Simulation summary

When B$_{6}$Nb$_{5}$ (Cmmm) is calculated with r²SCAN+rVV10, the D$_{calc}$ is 7.43 g/cc, the E$_{hull}$ (compound itself excluded from the hull) is 0 meV per atom, the atomization energy per atom is 7.37 eV per atom and the DOS(E$_{F}$) is 0.26 per eV per atom. When FeRhSb$_{6}$ (C2/m) is calculated with r²SCAN+rVV10, the D$_{calc}$ is 7.55 g/cc, the E$_{hull}$ (compound itself excluded from the hull) is 23 meV per atom, the atomization energy per atom is 3.64 eV per atom and the DOS(E$_{F}$) is 0.05 per eV per atom. When SiY$_{2}$Zn$_{5}$ (P2$_{1}$/m) is calculated with r²SCAN+rVV10, the D$_{calc}$ is 6.10 g/cc, the E$_{hull}$ (compound itself excluded from the hull) is 58 meV per atom, the atomization energy per atom is 3.20 eV per atom and the DOS(E$_{F}$) is 0.36 per eV per atom. We ran LDA on Ge$_{2}$NiZr$_{2}$ (C2/m) and found that its D$_{calc}$ is 7.98 g/cc and its DOS(E$_{F}$) is 0.61 per eV per atom. When GeIr$_{2}$Sm$_{2}$ (Immm) is calculated with r2SCAN, the D$_{calc}$ is 12.10 g/cc, the E$_{hull}$ (compound itself excluded from the hull) is 54 meV per atom and the DOS(E$_{F}$) is 0.72 per eV per atom. We ran r²SCAN+rVV10 on HgInPSe (R3m) and found that its D$_{calc}$ is 6.54 g/cc, its E$_{hull}$ (compound itself excluded from the hull) is 29 meV per atom and its atomization energy per atom is 2.72 eV per atom. When rock-salt NTi (Fm$\bar{3}$m) is calculated with MS2, the D$_{calc}$ is 5.45 g/cc and the DOS(E$_{F}$) is 0.40 per eV per atom. Measurements on it find a density of 5.43 g/cm³ (theoretical (fully dense) value). When CaP$_{2}$Zn$_{2}$ (P$\bar{3}$m1) is calculated with r2SCAN, the D$_{calc}$ is 4.07 g/cc, the E$_{hull}$ (compound itself excluded from the hull) is -104 meV per atom and the atomization energy per atom is 3.21 eV per atom. We ran r2SCAN on AgBiO$_{8}$W$_{2}$ (C2/m) and found that its D$_{calc}$ is 8.38 g/cc, its E$_{hull}$ (compound itself excluded from the hull) is -6 meV per atom and its atomization energy per atom is 5.52 eV per atom. When AsCuTe (Pnma) is calculated with PBEsol, the D$_{calc}$ is 6.10 g/cc, the E$_{hull}$ (compound itself excluded from the hull) is 33 meV per atom and the DOS(E$_{F}$) is 0.20 per eV per atom. We ran r2SCAN on PtSSn (P2$_{1}$3) and found that its D$_{calc}$ is 9.81 g/cc, its E$_{hull}$ (compound itself excluded from the hull) is -97 meV per atom and its atomization energy per atom is 4.62 eV per atom. In the lab, PtSSn (orthorhombic) shows a density of 10.06 g/cm³ (X-ray density). We ran r2SCAN on Mn4FeGa (C2/m) and found that its D$_{calc}$ is 7.16 g/cc, its E$_{hull}$ (compound itself excluded from the hull) is 1 meV per atom, its atomization energy per atom is 3.51 eV per atom and its DOS(E$_{F}$) is 0.40 per eV per atom.